DFT results

amorphous InGaZnO4 (cooled at 3 K/ps), O atom (bonded to 2 In and 1 Zn; 2.70 Å from the defect) at an O vacancy holding one H (charge -1; as H on metal; the missing O was bonded to 2 In and 1 Ga; nearest metals Ga at 1.7 Å, In at 1.8 Å, In at 2.2 Å, Ga at 3.3 Å and Zn at 3.5 Å)
functional: r2SCAN
remark: such values missed their lab check; a learned potential made the glass; it may ionize in a larger cell; metals trap two of the electrons, and in HSE06 such forms are almost never as stable as charge +1; the sign means little, as η is near 1
quadrupole coupling C_Q of ¹⁷O: -3.52 MHz
field-gradient asymmetry η: 0.91